Computed values

crystal & space group & system & method & calculated band gap [eV] \\
\hline
hafnium zirconium titanium nitride (Hf2ZrTi2N5) & R3m & -1.5% isotropic strain within the (0001) plane & LDA & 0.0 \\
Hg2SSe & P3m1 & +2.4% biaxial strain in the (0001) plane & PBEsol & 0.0 \\